DFT results

HSE06+D3 run on alpha-tungsten(VI) chloride, [1-100], [11-20] shear strain component = +6.75% (remark: doubtful) finished: effective mass of electrons = 1.36 m_e
rev-vdW-DF2 run on trigonal BiTeF (space group P3m1) (remark: doubtful: two programs disagree under rev-vdW-DF2) finished: effective mass of electrons = 0.22 m_e
HSE06 run on rhombohedral BSiSbN4 (space group R3) finished: effective mass of electrons = 0.65 m_e
SCAN run on chalcopyrite CuBSe2 (space group I-42d), at 3 GPa finished: effective mass of electrons = 0.41 m_e
PBEsol+D3(BJ) run on Rb2LiI3Br6 (space group C2/m) (remark: doubtful: it relaxed to a cell whose proportions differ from the given one's by over 8%) finished: effective mass of electrons = 0.73 m_e
mBJ run on tetragonal V2CoIrSi2 (space group P-4m2), constrained to the Nb2CoIrSi2 lattice (remark: doubtful) finished: effective mass of electrons = 0.46 m_e
PBEsol+D3(BJ) run on tetragonal Be2SSe (space group I-42d) (remark: doubtful) finished: effective mass of electrons = 0.34 m_e
PBEsol run on KHSe (space group P21/m) finished: effective mass of electrons = 0.33 m_e
PBEsol run on γ-magnesium orthogermanate, at 5 GPa finished: effective mass of electrons = 0.33 m_e
r2SCAN run on monoclinic Cs6H2ClF3 (space group Cm) finished: effective mass of electrons = 0.55 m_e
PBEsol run on tetragonal Na2TlAsO4 (space group I-42m) finished: effective mass of electrons = 0.70 m_e
LAK run on CH7N7O4 (space group Pc), at 4 GPa finished: effective mass of electrons = 2.86 m_e